First-principles data

r2SCAN+rVV10 gives a surface F atom (bonded to Hf, and to Al of the adsorbate; 0.4 Å below the adsorbate-free surface's top heavy atom) beside reacted AlMe3 (split into CH3Al (on F) and C2H6 (with no bond to the surface)) on fluorinated monoclinic HfO2(-111), with 18.3 F per nm² (coverage 0.76 per nm²) (remark: the surface is metastable, as it has a lower form; other products may be lower) a bond length F-Hf of 2.23 Å and a bond length F-Al (to the adsorbate) of 1.72 Å.